gas-phase dissociative electron attachment e⁻ + ZrCpMe → ZrMe + Cp⁻ by r²SCAN-D4//ωB97X-D3(BJ) (remark: not checked against measurements; a ground state's spin is unsure) → thermochemical threshold energy at 0 K 2.78 eV
reaction of adsorbed cyclo[C(CHCH3)CCHCHCH] with adsorbed O to adsorbed cyclo[C(CHCH2)CCHCHCH] and OH on Ru(10-15) by optB88-vdW//rev-vdW-DF2 (remark: not checked against measurements) → reaction energy (each species adsorbed separately) -0.17 eV
[BiCl(H2O)7]²⁺ + Cl⁻ = [BiCl2(H2O)6]⁺ + H2O in aqueous solution by PBE0-D3(BJ)/SMD//B3LYP-D4 with no outer waters (remark: the same calculation in ωB97M-V/SMD missed its lab check; the method's mean absolute error on like measurements is 8.8 log units) → log10 of the binding constant at 25 °C 9.7
reaction Co(iPr-dad)* → Co(CH3CH(CH3)NCHCNCH(CH3)CH3)* + H* on Co/Si-terminated CoSi(100), iPr-dad: 1,4-diisopropyl-1,4-diazabutadiene by RPBE//rev-vdW-DF2 (remark: the program warned about an electronic state) → activation barrier from the adsorbed reactant 0.36 eV
gaseous iPrCp, name: isopropylcyclopentadienyl radical by B2GP-PLYP-D3(BJ)//ωB97X-D3(BJ) → adiabatic electron affinity 1.76 eV
amorphous Al2O3 with 7.2 OH per nm², reaction MoCl5 → MoCl4* + Cl* at a full inhibitor layer of iodoethane (bound by EtI + H* → C2H5* + HI; 4.5 per nm²), less one molecule per cell,, 1.11 nm² cell, gas at 10 Pa by transition-state theory on HSE06-D3(BJ)//r²SCAN+rVV10 (remark: not checked against measurements; a higher saddle may lie on the way; a product has no bond to the surface, and might desorb; a surface atom is drawn up, over an unknown barrier; an unconfirmed saddle; one patch of a glass that a learned potential made; other bonds change too; the slab has a lower form; with estimated vibrations) → log10 of the reverse rate constant in s⁻¹ (400 °C) 0.0
non-crystalline In-Zn oxide of metal composition In:Zn = 1:3, Zn atom (neighbours O at 1.94, 1.94, 2.00 and 2.14 Å; nearest metal Zn at 2.90 Å; 3.81 Å from the defect) at interstitial H (charge +1; as a hydroxyl; nearest metals Zn at 2.3 Å, Zn at 2.4 Å, Zn at 2.4 Å, Zn at 2.6 Å and Zn at 2.6 Å) by LAK ΔSCF on r²SCAN geometries (remark: not checked against measurements; a learned potential made the glass; without the cell's charged background, about 0.2 eV higher per unit of positive charge) → core-level Zn 2p binding-energy shift (relative to its element's mean in the defect-free film) 0.36 eV
SiH2OC(CH3)(CHC(CH3)(O)) on the Si-terminated NiSi2(111) surface by r²SCAN+rVV10//rev-vdW-DF2 (remark: the same calculation in rev-vdW-DF2 missed its lab check) → formation energy (against CH4(g), H2O(g), SiH4(g) and H2(g)) 3.46 eV
alpha-AlF3 [R-3c], interstitial W by DFT (r2SCAN) (remark: this charge state isn't settled) → Bader charge of the W atom (defect charge +5) 3.15 e, Bader charge of the W atom (defect charge +4) 2.71 e, Bader charge of the W atom (defect charge +3) 2.18 e, Bader charge of the W atom (defect charge +2) 1.51 e, Bader charge of the W atom (defect charge +1) 0.90 e, Bader charge of the W atom (defect charge 0) 0.29 e
isolated neutral V–Zn diatomic system, lowest electronic state found, relative to the separate atoms by scalar-relativistic r²SCAN (remark: not checked against measurements; r2SCAN's free V atom has a configuration that isn't the lowest in CCSD(T)) → interaction energy (0.9 Å apart) 135.1 eV, interaction energy (1 Å apart) 86.20 eV, interaction energy (1.1 Å apart) 55.13 eV, interaction energy (1.2 Å apart) 35.57 eV, interaction energy (1.3 Å apart) 23.32 eV, interaction energy (1.4 Å apart) 15.49 eV
hydroxyl-covered wurtzite ZnO(0001) (bridging OH coverage 5.6 nm⁻²), reaction OH* + BuSH → SBu* + H2O (BuSH = butanethiol), 1.08 nm² cell, gas at 10 Pa by transition-state theory on HSE06-D3(BJ)//r²SCAN+rVV10 (remark: r2SCAN+rVV10 missed its lab check on sticking probabilities; an upper limit; no saddle was found; the polar slab has an unscreened field; with estimated vibrations) → log10 of the reaction probability per collision (250 °C) 0.0
L21 ScPd2In, r2SCAN structure by r²SCAN + SOC + Boltzmann transport with a constant relaxation time (remark: the same calculation in r2SCAN missed its lab check on Hall coefficients for a constant mean free path; the lattice has imaginary phonons at 295 K in one or more functionals) → ordinary weak-field Hall coefficient at 295 K (negative if electron-like) 0.280 ×10⁻¹⁰ m³/C
C2H5/IrSi(011), Si-terminated, axes b < a < c by r²SCAN+rVV10//rev-vdW-DF2 (remark: the same calculation in rev-vdW-DF2 missed its lab check) → formation energy (against CH4(g) and H2(g)) 0.33 eV
clean Si0.75Ge0.25(001)-2×1, band of the Si-H stretch of SiH bonded to Ge and two Si (one mode per cell) at the reacting site after the step SiH2Cl2(g) → SiHCl2* + H* (at the two atoms of one dimer (bare Si and bare Si)), 2.4 nm² cell by rev-vdW-DF2 (remark: not checked against measurements; the product may have lower forms) → infrared intensity (per cell, field normal to the surface) 9.6 km/mol
vacancy-compensated P42/nmc ZrO2 with 6.25 cation% La and 1.56% of the O sites empty (dopants filling adjacent cation layers in sequence, layer normal along c of the polar phase), stress-free, Zr30La2O63 cell by r²SCAN+rVV10 → effective coordination number of La 7.6, mean bond length of La 2.423 Å, effective coordination number of Zr 6.7, mean bond length of Zr 2.157 Å, effective coordination number of O 3.4, mean bond length of O 2.166 Å
LaAu [#62], r2SCAN structure, axes b < c < a by r²SCAN + SOC → mean Fermi velocity 3.22 ×10⁵ m/s
gas-phase reaction Sn(iBu)Cl3 → SnHCl3 + Me2C=CH2 by PBE0-D3(BJ) (remark: not checked against measurements) → reaction enthalpy at 298 K 126.3 kJ/mol, reaction entropy at 298 K and 1 bar 161 J/(mol K)
amorphous HfO2 with 6.7×10¹⁴ OH/cm², reaction O-H* + Hf(MeCp)2Me(OMe) → O-Hf(MeCp)2Me* + MeOH (Hf(MeCp)2Me(OMe) = methoxo(methyl)bis(methylcyclopentadienyl)hafnium) at a full inhibitor layer of trimethoxy(propyl)silane (bound by Si(nPr)(OMe)3 + H* → SiC5H13O2* + CH4O; 2.5 per nm²), 1.19 nm² cell by ωB97M-V//r²SCAN+rVV10 (remark: not checked against measurements; a structure isn't fully relaxed; from a constrained structure, not a true saddle; one patch of a glass that a learned potential made) → transition-state energy (relative to the separated reactants) 3.84 eV, activation barrier (from the adsorbed state) 4.82 eV, shift of the transition-state energy by the inhibitor (inhibited less uninhibited surface, each at its best site) 4.58 eV
oxygen vacancy near the SiO2/Si(111) interface, 2.5 Å into the amorphous SiO2 from interface 2, at a site bonded to 2 Si by hybrid DFT (HSE06) (remark: one site in one model; a lower state of another sort isn't counted; this method missed its lab check) → effective correlation energy U (charge +1) -3.28 eV
gas-phase dissociative electron attachment e⁻ + GeH3(NHMe) → GeH2(NHMe) + H⁻ by B2GP-PLYP-D3(BJ)//ωB97X-D3(BJ) (remark: not checked against measurements) → thermochemical threshold energy at 0 K 2.82 eV
the gas-phase ion-pair formation e⁻ + EtCOMe → CH3C(O)CH2⁺ (rearranged) + CH3⁻ + e⁻, parent molecule: 2-butanone by r²SCAN-D4//ωB97X-D3(BJ) (remark: not checked against measurements) → thermochemical threshold energy at 0 K 10.29 eV
intermediate in the aqueous cleavage of the Ge-Si bond of GeH(OH)2-SiH3 (a cluster model of SiGe) by water, 3 further explicit waters, in pure water, direct path with no adduct; at this point: with the bond broken and a new group on the center by ωB97M-V/SMD//B3LYP-D4 → intrinsic atomic orbital charge on the central Ge 1.50 e, intrinsic atomic orbital charge on the leaving Si -0.24 e
Si–N bond-breaking reaction between HF and Si(OH)3-NHSiH3 (silicon nitride in the cluster approximation) under aqueous conditions, 3 further explicit waters, etchant at 1 mol/L, associative path by LC-ωPBE-D3(BJ)/SMD//B3LYP-D4 (remark: this method missed its lab check) → Gibbs energy of the reactant complex relative to the separated reactants (25 °C) 19.7 kJ/mol, Gibbs energy of the first transition state relative to the separated reactants (Si-F forms, 25 °C) 49.3 kJ/mol, Gibbs energy of the intermediate relative to the separated reactants (adduct, 25 °C) -11.3 kJ/mol, Gibbs energy of the second transition state relative to the separated reactants (Si-N breaks, 25 °C) 2.3 kJ/mol, Gibbs energy of the product complex relative to the separated reactants (25 °C) -32.6 kJ/mol
the reaction WOF4* → WF4* + O* on Si-terminated tetragonal WSi2(112) by RPBE//rev-vdW-DF2 (remark: a lower path, on which other bonds change too, may exist; only an estimate, as no saddle converged) → activation barrier from the adsorbed reactant 1.94 eV, energy of the transition state relative to the gas-phase reactant 1.93 eV
amorphous oxide with a metal composition of In:Ga:Zn = 2:1:1, In atom (bonded to 4 O and 1 H; to 5 O without the defect; 1.95 Å from the defect) at an O vacancy holding one H (charge -1; as H on metal; the missing O was bonded to 3 In and 1 Zn; nearest metals Zn at 1.9 Å, In at 2.2 Å, In at 2.2 Å, In at 2.8 Å and Zn at 3.5 Å) by DFT (r2SCAN) (remark: not checked against measurements; a learned potential made the glass; it may ionize in a larger cell; metals trap two of the electrons, and in HSE06 such forms are almost never as stable as charge +1; without the cell's charged background, about 0.2 eV higher per unit of positive charge; with the core hole its sign may differ) → initial-state In 1s binding-energy shift (relative to its element's mean in the defect-free film) 0.27 eV, initial-state In 1s binding-energy shift (relative to the same atom without the defect) 0.30 eV
bare (110) face of NiAl, surface Al atom (bonded to 6 Ni and 4 Al, and to F of the adsorbate; 0.1 Å above the adsorbate-free surface's top heavy atom) beside intact adsorbed SiMe3F, coverage 1.08 per nm² by r²SCAN ΔSCF on r²SCAN+rVV10 geometries (remark: its lab check passed, but had no case like this; its calibration, in a metal, may not carry over) → core-level Al 2p3/2 binding energy (from the Fermi level, calibrated to one measured line) 72.85 eV
O-vacancy center near the interface of a nitrided SiO2 gate dielectric on polar-oriented 4H-SiC, 0.6 Å into the amorphous SiO2 from interface 2, the C face, (000-1), of 4H-SiC against nitrided SiO2, at a site bonded to 1 C + 1 Si by hybrid DFT (HSE06) (remark: one site in one model) → net spin moment (charge state -2) 0.00 μB, shortest distance across the vacancy, C-Si (charge state -2) 4.39 Å
amorphous oxide with a metal composition of In:Ga:Zn = 4:2:3, O atom (bonded to 2 In, 1 Ga and 1 Zn; 3.98 Å from the defect) at an O vacancy holding one H (charge +1; as H on metal; the missing O was bonded to 2 In and 1 Ga; nearest metals Ga at 1.6 Å, In at 2.1 Å, In at 2.9 Å, In at 3.1 Å and Ga at 3.2 Å) by DFT (r2SCAN) (remark: not checked against measurements; a learned potential made the glass; without the cell's charged background, about 0.2 eV higher per unit of positive charge; with the core hole its sign may differ) → initial-state O 1s binding-energy shift (relative to its element's mean in the defect-free film) -0.15 eV, initial-state O 1s binding-energy shift (relative to the same atom without the defect) -0.08 eV
slab model of the tetragonal ZrO2 (110) surface (P42/nmc, free-standing, 6 cation layers), indexed on a 3.6 × 3.6 × 5.2 Å cell, with 2 HCl taken up on each face per 26 Å² cell by PBEsol on r²SCAN+rVV10 geometries (remark: not checked against measurements; it may have no barrier to the lower form; sensitive to the arrangement of H; only metastable) → magnitude of the difference between its faces' vacuum levels 0.01 eV
gas-phase oxygen transfer Ru(dmbd)(CO)2 + N2O → RuO(dmbd)(CO)2 + N2, dmbd: 2,3-dimethylbutadiene by r²SCAN-D4//ωB97X-D3(BJ) (remark: the same calculation in ωB97M-V missed its lab check on activation energies; spin-contaminated; part of the path wasn't followed, so the barrier may be higher) → transition-state enthalpy at 298 K (relative to the separated reactants, singlet path) 66.7 kJ/mol
gas-phase bond fission of AlH(NH2) yielding Al(NH2) + H by B2GP-PLYP-D3(BJ)//ωB97X-D3(BJ) (remark: not checked against measurements) → bond dissociation energy at 0 K 1.74 eV
amorphous InGaZnO4 of low density (5.24 g/cm³), In atom (bonded to 6 O; 3.84 Å from the defect) at an O vacancy holding one H (charge +1; as H on metal; the missing O was bonded to 2 In, 1 Ga and 1 Zn; nearest metals Ga at 1.8 Å, Zn at 2.0 Å, In at 2.5 Å, In at 3.1 Å and In at 3.7 Å) by LAK on r²SCAN geometries (remark: such values missed their lab check, which had only other elements; a learned potential made the glass; the sign means little, as η is near 1) → quadrupole coupling C_Q of ¹¹⁵In 218 MHz